First-principles data

PBE run on trigonal Zr2CH (P3m1, No. 156) finished: average volume per atom = 13.3 Å3/atom
r2SCAN run on tetragonal AcFe2P2 (I4/mmm, No. 139) finished: ρ = 7.42 g/cm³, energy above the convex hull of competing phases = 26 meV per atom, cohesive energy = 4.79 eV/atom, N(E_F) = 0.46 per eV per atom